Computed values

Compound, Space group, System, Functional, Remark, Result
rutile tin dioxide, -, "Vac_Sn–Vac_O pair, ground-state structure at each charge state q", DD-r2SCAN, the supercell may bias an open shell's anisotropy; not checked against measurements, "slope of the formation energy with tensile biaxial strain in the (001) plane (charge -1, Fermi level at the valence band top) -180 meV/%; slope of the formation energy with tensile strain under uniaxial stress along [100] (charge -1, Fermi level at the valence band top, minimum over orientations) -48 meV/%; slope of the formation energy with tensile strain under uniaxial stress along [100] (charge -1, Fermi level at the valence band top, maximum over orientations) -24 meV/%"
monoclinic zirconium dioxide, P2_1/c, "Si_Zr defect, ground-state structure at each charge state q", r2SCAN, the supercell may bias an open shell's anisotropy; not checked against measurements, "slope of the formation energy with tensile biaxial strain in the (001) plane (charge -1, Fermi level at the valence band top) -23 meV/%; slope of the formation energy with tensile strain under uniaxial stress along [100] (charge -1, Fermi level at the valence band top) -79 meV/%"
β-Ga2O3, C2/m, "Ge on Ga's site next to a vacancy of Ga, in its lowest form at each charge", r2SCAN, the supercell may bias an open shell's anisotropy; not checked against measurements, slope of the formation energy with tensile biaxial strain in the (001) plane (charge 0) 231 meV/%; slope of the formation energy with tensile strain under uniaxial stress along [100] (charge 0) 4 meV/%
α-aluminum oxide, -, "F_O–C_Al pair, ground-state structure at each charge state q", HSE06, the supercell may bias an open shell's anisotropy; not checked against measurements, "slope of the formation energy with tensile biaxial strain in the (001) plane (charge +1, Fermi level at the valence band top) 224 meV/%; slope of the formation energy with tensile strain under uniaxial stress along [100] (charge +1, Fermi level at the valence band top, minimum over orientations) 70 meV/%; slope of the formation energy with tensile strain under uniaxial stress along [100] (charge +1, Fermi level at the valence band top, maximum over orientations) 92 meV/%"
monoclinic hafnia, P2_1/c, "Vac_Hf–Si_Hf pair, ground-state structure at each charge state q", r2SCAN, the supercell may bias an open shell's anisotropy; not checked against measurements, "slope of the formation energy with tensile biaxial strain in the (001) plane (charge -3, Fermi level at the valence band top) -138 meV/%; slope of the formation energy with tensile strain under uniaxial stress along [100] (charge -3, Fermi level at the valence band top) -156 meV/%"
beta-silicon nitride, -, "Vac_N–P_Si pair, ground-state structure at each charge state q", r2SCAN, the supercell may bias an open shell's anisotropy; not checked against measurements, "slope of the formation energy with tensile biaxial strain in the (001) plane (charge -3, Fermi level at the valence band top) -79 meV/%; slope of the formation energy with tensile strain under uniaxial stress along [100] (charge -3, Fermi level at the valence band top, minimum over orientations) -37 meV/%; slope of the formation energy with tensile strain under uniaxial stress along [100] (charge -3, Fermi level at the valence band top, maximum over orientations) 2 meV/%"
quartz (silica), P3_221, "N_i defect, ground-state structure at each charge state q", DD-r2SCAN, the supercell may bias an open shell's anisotropy; not checked against measurements, "slope of the formation energy with tensile biaxial strain in the (001) plane (charge 0) -53 meV/%; slope of the formation energy with tensile strain under uniaxial stress along [100] (charge 0, minimum over orientations) -40 meV/%; slope of the formation energy with tensile strain under uniaxial stress along [100] (charge 0, maximum over orientations) -4 meV/%"
zircon-type hafnium silicate, -, "H_i–Vac_O pair, ground-state structure at each charge state q", DD-r2SCAN, the supercell may bias an open shell's anisotropy; a doubtful electronic state; not checked against measurements, "slope of the formation energy with tensile biaxial strain in the (001) plane (charge -2, Fermi level at the valence band top) 40 meV/%; slope of the formation energy with tensile strain under uniaxial stress along [100] (charge -2, Fermi level at the valence band top, minimum over orientations) -25 meV/%; slope of the formation energy with tensile strain under uniaxial stress along [100] (charge -2, Fermi level at the valence band top, maximum over orientations) 62 meV/%"
InGaZnO4, P2/m, "Li on Zn's site next to Sn on In's site, with its cations ordered, in its lowest form at each charge", HSEsol, the pair may not be bound; the supercell may bias an open shell's anisotropy; not checked against measurements, "slope of the formation energy with tensile biaxial strain in the (001) plane (charge +1, Fermi level at the valence band top) 72 meV/%; slope of the formation energy with tensile strain under uniaxial stress along [100] (charge +1, Fermi level at the valence band top) 16 meV/%"
bixbyite yttria, -, "Vac_O–Si_Y pair, ground-state structure at each charge state q", HSE06, the supercell may bias an open shell's anisotropy; not checked against measurements, "slope of the formation energy with tensile biaxial strain in the (001) plane (charge +2, Fermi level at the valence band top, minimum over orientations) 93 meV/%; slope of the formation energy with tensile biaxial strain in the (001) plane (charge +2, Fermi level at the valence band top, maximum over orientations) 137 meV/%; slope of the formation energy with tensile strain under uniaxial stress along [110] (charge +2, Fermi level at the valence band top, minimum over orientations) 16 meV/%; slope of the formation energy with tensile strain under uniaxial stress along [110] (charge +2, Fermi level at the valence band top, maximum over orientations) 79 meV/%"
c-indium(III) oxide, -, "Co_In defect, ground-state structure at each charge state q", HSE06, the supercell may bias an open shell's anisotropy; not checked against measurements, "slope of the formation energy with tensile biaxial strain in the (001) plane (charge -1, Fermi level at the valence band top, minimum over orientations) 34 meV/%; slope of the formation energy with tensile biaxial strain in the (001) plane (charge -1, Fermi level at the valence band top, maximum over orientations) 37 meV/%; slope of the formation energy with tensile strain under uniaxial stress along [110] (charge -1, Fermi level at the valence band top, minimum over orientations) 12 meV/%; slope of the formation energy with tensile strain under uniaxial stress along [110] (charge -1, Fermi level at the valence band top, maximum over orientations) 14 meV/%"
rutile GeO2, P42/mnm, "F on O's site next to a vacancy of Ge, in its lowest form at each charge", HSEsol, the supercell may bias an open shell's anisotropy; not checked against measurements, "slope of the formation energy with tensile biaxial strain in the (001) plane (charge -2, Fermi level at the valence band top) -206 meV/%; slope of the formation energy with tensile strain under uniaxial stress along [100] (charge -2, Fermi level at the valence band top, minimum over orientations) -67 meV/%; slope of the formation energy with tensile strain under uniaxial stress along [100] (charge -2, Fermi level at the valence band top, maximum over orientations) -41 meV/%"
anatase titanium dioxide, -, "Cr_Ti defect, ground-state structure at each charge state q", HSE06, the supercell may bias an open shell's anisotropy; not checked against measurements, "slope of the formation energy with tensile biaxial strain in the (001) plane (charge -1, Fermi level at the valence band top) -87 meV/%; slope of the formation energy with tensile strain under uniaxial stress along [100] (charge -1, Fermi level at the valence band top) -35 meV/%"
A-lanthana, -, "Mn_La defect, ground-state structure at each charge state q", DD-r2SCAN, the supercell may bias an open shell's anisotropy; not checked against measurements, "slope of the formation energy with tensile biaxial strain in the (001) plane (charge 0) -3 meV/%; slope of the formation energy with tensile strain under uniaxial stress along [100] (charge 0, minimum over orientations) -41 meV/%; slope of the formation energy with tensile strain under uniaxial stress along [100] (charge 0, maximum over orientations) 21 meV/%"
HZO (HfZrO4), Pc, "W_Hf–F_O pair, ordered alloy, lowest-energy configuration for each charge state", r2SCAN, the supercell may bias an open shell's anisotropy; not checked against measurements, "slope of the formation energy with tensile biaxial strain in the (001) plane (charge +1, Fermi level at the valence band top) 31 meV/%; slope of the formation energy with tensile strain under uniaxial stress along [100] (charge +1, Fermi level at the valence band top) -2 meV/%"
magnesium oxide (MgO), Fm-3m, "Vac_Mg–Li_Mg pair, ground-state structure at each charge state q", HSE06, the pair may not be bound; the supercell may bias an open shell's anisotropy; not checked against measurements, "slope of the formation energy with tensile biaxial strain in the (001) plane (charge -2, Fermi level at the valence band top, minimum over orientations) -83 meV/%; slope of the formation energy with tensile biaxial strain in the (001) plane (charge -2, Fermi level at the valence band top, maximum over orientations) -59 meV/%; slope of the formation energy with tensile strain under uniaxial stress along [110] (charge -2, Fermi level at the valence band top, minimum over orientations) -48 meV/%; slope of the formation energy with tensile strain under uniaxial stress along [110] (charge -2, Fermi level at the valence band top, maximum over orientations) -12 meV/%"